Simulation summary

Formula & System & Method & Remark & Gibbs energy change under standard-state conditions at 25 °C [kJ mol⁻¹] \\
\hline
aqueous conversion of [Mn(C2H3O2)(H2O)4]⁺ (octahedral, sextet, ligand bound by 2 carboxyl O) to [Mn(C2H3O2)(H2O)5]⁺ (octahedral, sextet, ligand bound by 1 carboxyl O) & balanced by liquid water; ligand, in any protonation state: acetate & ωB97M-V/SMD//B3LYP-D4 with 12 explicit outer waters and a learned potential's vibrations & not checked against measurements; unsure by about 10 kJ/mol; a structure keeps a stray imaginary mode & 6.0 \\
aqueous conversion of [TiO(C2H3O2)(OH)2(H2O)2]⁻ (distorted octahedral, singlet, ligand bound by 1 carboxyl O) to [TiO(C2H3O2)(OH)2]⁻ (tetrahedral, singlet, ligand bound by 1 carboxyl O) & balanced by liquid water; ligand, in any protonation state: acetate & ωB97M-V/SMD//B3LYP-D4 with no outer waters & not checked against measurements & -10.0 \\